cubic In₂Ge (1 1 0) (Fm3̄m, no. 225), 11.9 Å thin film; PET-OMAD-S (machine-learned potential); surface energy γ: 0.39 J/m^2
trigonal MoVTa₂C₂ (P3m1, no. 156); BLYP; density of states N(E) averaged over approximately EF ± 0.4 eV: 0.449 states/eV per atom
rhombohedral AlScN₂ (R3m, no. 160), nitrogen-site carbon (CN) (next to 4 Sc), sublattice concentration 1/16; r2SCAN+D3(BJ)-ATM; energy of substitution: 4.97 eV
orthorhombic Ni₂RhNb (0 0 1) (Pmmn, no. 59), 9.2 Å thin film; DFT-r2SCAN; average nearest-neighbor distance: 2.551 angstrom; separation of the film's two opposite outermost atomic planes: 7.416 angstrom; closest atom–atom distance: 2.518 angstrom
hexagonal SnZr₄C₂Se (112̄0) (P6̄m2, no. 187), 8.5 Å thin film; DFT-HSE06; vacuum work function: 3.41 eV
Heusler AlRu₂Nb, aluminum-site chromium (CrAl), sublattice concentration 1/8; DFT-HSE06; energy of substitution: 3.21 eV
AlHfNbO6 (P42nm); MACE-MPA-0 (machine-learned potential); formation energy: -3.15 eV per atom
monoclinic Ir₂O₂F₃ (0 0 1) (C2/c, no. 15), 5.4 Å thin film; DFT-HSE06 (remark: doubtful); E_vac − E_CBM: 6.68 eV
monoclinic Ga₃In₅P₄As₄ (Cm, no. 8), gallium-site ruthenium (RuGa) (site 2 of 3), sublattice concentration 1/6; DFT-r2SCAN; unit-cell parameter a: 26.95 angstrom; b: 4.133 angstrom; lattice parameter c: 7.159 angstrom; ⟨dNN⟩ (dopant site, 4-fold coordination): 2.370 angstrom; volumetric strain based on volume per atom: -0.466 %
tetragonal V₂InYO₈ (1 0 0) (I4̄m2, no. 119), 3.5 Å thin film; DFT-HSE06; surface energy γ: 0.62 J/m^2
orthorhombic IrFeB (Fdd2, no. 43); DFT-PBEsol (remark: without LO-TO splitting); top zone-centre optical mode: 779 cm-1
tetragonal PtRhScY (1 1 0) (P4mm, no. 99), 7.0 Å thin film; EV93; vacuum work function: 3.13 eV